Calculated properties

Calculations on CuAl2-type NiZr2 with r²SCAN yield a mean Bader charge on zirconium atoms of 0.74 e and a mean Bader charge on nickel atoms of -1.48 e.
With r²SCAN, we obtain for hexagonal GeIrTi (P-62c) a mean Bader charge on titanium atoms of 1.54 e, a mean Bader charge on iridium atoms of -1.56 e and a mean Bader charge on germanium atoms of 0.03 e.
With r²SCAN+rVV10, we obtain for orthorhombic AgCs4I3 (Cmmm) a mean Bader charge on cesium atoms of 0.79 e, a mean Bader charge on silver atoms of -0.73 e and a mean Bader charge on iodine atoms of -0.82 e.
With r²SCAN, we obtain for CaLaRh2In4 (Amm2) a mean Bader charge on calcium atoms of 1.36 e, a mean Bader charge on lanthanum atoms of 1.39 e, a mean Bader charge on rhodium atoms of -1.22 e and a mean Bader charge on indium atoms of -0.08 e.
Calculations on orthorhombic Au3KSn3 (Pmmn) with r²SCAN yield a mean Bader charge on potassium atoms of 0.77 e, a mean Bader charge on gold atoms of -0.76 e and a mean Bader charge on tin atoms of 0.51 e.
With r²SCAN, we obtain for tetragonal GaPt12Y3 (P4/mmm) a mean Bader charge on yttrium atoms of 1.80 e, a mean Bader charge on platinum atoms of -0.53 e and a mean Bader charge on gallium atoms of 0.98 e.
With r²SCAN, we obtain for tetragonal IrNb4Ru4 (I4/mmm) a mean Bader charge on niobium atoms of 0.96 e, a mean Bader charge on ruthenium atoms of -0.70 e and a mean Bader charge on iridium atoms of -1.03 e.
Calculations on hexagonal Hf2Mn3Ta (P63/mmc) with r²SCAN yield a mean Bader charge on hafnium atoms of 1.16 e, a mean Bader charge on tantalum atoms of -0.57 e and a mean Bader charge on manganese atoms of -0.59 e.
Calculations on orthorhombic BiGeLa (Cmcm) with r²SCAN+rVV10 yield a mean Bader charge on lanthanum atoms of 1.46 e, a mean Bader charge on germanium atoms of -0.97 e and a mean Bader charge on bismuth atoms of -0.50 e.
With r²SCAN+U, we obtain for cubic NiO6Sr2Te (Fm-3m) a mean Bader charge on strontium atoms of 1.65 e, a mean Bader charge on nickel atoms of 1.42 e, a mean Bader charge on tellurium atoms of 3.46 e and a mean Bader charge on oxygen atoms of -1.36 e.
With r²SCAN, we obtain for monoclinic Ag3Sc2Se6Y (C2/m) a mean Bader charge on silver atoms of 0.45 e, a mean Bader charge on yttrium atoms of 1.96 e, a mean Bader charge on scandium atoms of 1.81 e and a mean Bader charge on selenium atoms of -1.16 e.
Calculations on tetragonal CuFeTa4 (P4/mcc) with r²SCAN yield a mean Bader charge on tantalum atoms of 0.58 e, a mean Bader charge on iron atoms of -1.21 e and a mean Bader charge on copper atoms of -1.12 e.